Simulation summary

[HSE06 on r²SCAN geometries] amorphous InGaZnO4 of low density (5.53 g/cm³), O atom (neighbours Zn at 1.88 Å (which has 4 O), In at 2.06 Å (5 O), In at 2.13 Å (6 O); 3.4 Å from the defect) at an O vacancy (charge +1; the missing O was bonded to 2 In and 1 Ga; nearest metals Ga at 1.3 Å, In at 1.9 Å, In at 2.7 Å, Ga at 3.3 Å and Zn at 3.6 Å) (remark: a learned potential made the glass; this form is never the stable one in HSE06): atomic s spin population ρs in the PAW sphere = 0.004 electrons, np↑ − np↓ within the atomic PAW sphere = 0.050 electrons